Calculated properties

We ran r²SCAN with HSE06 band edges on a substitutional nitrogen impurity at the selenium site (NSe) in monoclinic Cu3GaAl2Se6 (C2, no. 5) (direct coordinates 0.08 0.38 0.67, Wyckoff symbol 4c) and found that its transition level above valence band (0/-1) is 0.08 eV and its transition level below conduction band (0/-1) is 1.83 eV.